MgGa$_2$Se$_2$Te$_2$ [C2, no. 5], biaxial ε$_∥$ = +2%, (100) plane by PBEsol (remark: without LO-TO splitting) → highest phonon wavenumber at q = 0 (without LO–TO splitting) 259 1/cm
Ir$_2$CuZn$_5$ [I4/mmm, no. 139] by MACE-MPA-0 (machine-learned potential) (remark: without LO-TO splitting) → highest phonon wavenumber at q = 0 (without LO–TO splitting) 217 1/cm
LaBiO$_4$ [C2/c, no. 15] by PBEsol (remark: without LO-TO splitting) → highest phonon wavenumber at q = 0 (without LO–TO splitting) 605 1/cm
Mg3BN3 [P4/mmm] by PBEsol (remark: without LO-TO splitting) → highest phonon wavenumber at q = 0 (without LO–TO splitting) 1741 1/cm
ZrTe2 [R-3m], -2.4% uniaxial strain along [11-20] by rVV10 (remark: without LO-TO splitting) → highest phonon wavenumber at q = 0 (without LO–TO splitting) 203 1/cm
Sr$_6$Si$_2$N [Fm$\bar{3}$m, no. 225] by PET-OMAD-S (machine-learned potential) (remark: without LO-TO splitting) → highest phonon wavenumber at q = 0 (without LO–TO splitting) 389 1/cm
V$_5$Ni [Cmmm, no. 65], 3 GPa by PBEsol (remark: without LO-TO splitting) → highest phonon wavenumber at q = 0 (without LO–TO splitting) 312 1/cm
BaIn2 [P6/mmm] by PBEsol (remark: without LO-TO splitting) → highest phonon wavenumber at q = 0 (without LO–TO splitting) 158 1/cm